As2CdCs2Zn (space group #115) | r²SCAN (remark: doubtful: the gap is so narrow that the bands may be inverted) | average electron effective mass: 0.20 m_0
C10H6O6 (space group #15), pressure: 1.5 GPa | LDA | average electron effective mass: 2.87 m_0
Li2Se2SiTe2Zn (space group #5) | GGA-PBEsol (remark: doubtful) | average electron effective mass: 0.27 m_0
CdS4SiTl2 (space group #121), cell parameters taken from Tl2CdGeS4 | GLLB-SC | average electron effective mass: 0.45 m_0
S2Sn (space group #166), pressure: 3 GPa | TASK | average electron effective mass: 0.43 m_0
CrO8RbS2 (space group #147), sheared by +3.6% between the [0001] and [1-100] axes | HSE (remark: doubtful) | average electron effective mass: 7.07 m_0
Na3BrI2 (space group Imm2), on the lattice of Ag3BrI2 | TASK | average electron effective mass: 0.38 m_0
C3H3BrN2S3 (space group #11) | rVV10 | average electron effective mass: 3.61 m_0